First-principles data

## TiTaSi4 in F222, Mo substituting for Ti, 1 in 6
revPBE results
remark: doubtful: it includes the strain energy of another functional's geometry
energy of substitution: 0.74 eV

## ordered In0.5Ga0.5S in Pmn2_1, (100) facet, d_slab = 3.8 Å
PBEsol results
remark: doubtful
calculated bandgap energy: 1.21 eV

## As2Se3 in P2_1/c, atomically thin sheet, layer count 2
PBE+D3(BJ) results
calculated direct band gap: 1.287 eV
experimental value: bulk As2Se3 (phase not stated): smallest direct gap 2.2 eV (single crystal, optical absorption and photoconduction)

## AlTaO4 in C2/m, (100) facet, d_slab = 11.6 Å
MACE-MPA-0+D3(BJ) (machine-learned potential) results
E_surf: 1.60 J/m^2

## LaYO3 in P3m1, (11-20) facet, d_slab = 7.6 Å
HSE06@PBE results
valence band maximum below the vacuum level: 5.34 eV

## MgZnO2 in Cmmm, (010) surface, 11.8 Å film
PBE+D3 results
WF: 4.68 eV

## TiSSe in P6_3mc, atomically thin sheet, 1-layer-thick film
optB88-vdW results
cleavage energy E_cl: 0.38 J/m^2

## ordered Mg0.5Zn0.5Sn0.5Ge0.5O3 in R3, point defect Cd_Zn, site fraction 1/4
HSE06@PBE results
calculated largest E_g near the Fermi energy: 3.926 eV
calculated E_gap (HOMO-LUMO): 3.926 eV